When Mn on Ga's site next to Sc on Ga's site in wurtzite GaN [P63mc] (charge -1, spin 5/2, about Cs symmetry, nucleus: Ga with 4 N at 1.90 to 1.97 Å, 3.18 Å from the atom with the most spin, mean of 2 alike) is calculated with DD-PBE0 on HSE06 geometries, the ⁶⁹Ga quadrupole coupling constant is -12.3 MHz and the spin density integrated over the atom's Voronoi cell is 0.008 electrons.